Calculated properties

Calculations on KSnSb (#186) with r2SCAN+rVV10 yield a D_calc of 4.31 g/cc, a formation energy ΔE_cp relative to the most competing phases of -38 meV atom⁻¹ and a crystal binding energy relative to isolated atoms of 2.82 eV/atom.

With Boltzmann equation in r2SCAN+rVV10, we obtain for MgGa2As2S4 (#164) (temperature: 300) a directionally averaged lattice thermal conductivity κ_L at 300 K from the r2SCAN phonon BTE of 18.64 W/(m K), a smallest eigenvalue of the κ_L tensor at 300 K (r2SCAN-BTE) of 0.76 W/(m K), a lattice thermal conductivity anisotropy κ_max/κ_min at 300 K (dispersion-corrected r2SCAN) of 36.1, a r2SCAN+vdW average phonon linewidth-to-frequency ratio at 300 K of 0.9 % and a relative coherence contribution to the lattice thermal conductivity at 300 K (BTE, r2SCAN) of 1 %.

Calculations on MgIn2Te4 (I-4) with r2SCAN (remark: without LO-TO splitting) yield a top zone-centre optical mode of 254 cm⁻¹.

With r2SCAN+D4, we obtain for Ga4P3SCl (#62) a D_calc of 3.77 g/cc and a formation energy ΔE_cp relative to the most competing phases of 4 meV atom⁻¹.

Calculations on K2NaBF6 (#225) with HSE06 (remark: without LO-TO splitting) yield a top zone-centre optical mode of 608 cm⁻¹.

Calculations on NaRaCoH6 (#216) with r2SCAN yield an E_form of -0.40 eV/atom.

Calculations on ZrHCl (R-3m) with r2SCAN+rVV10 yield an E_form of -1.29 eV/atom.

Calculations on Li3In3W2O12 (#146) with r2SCAN yield an E_form of -2.15 eV/atom.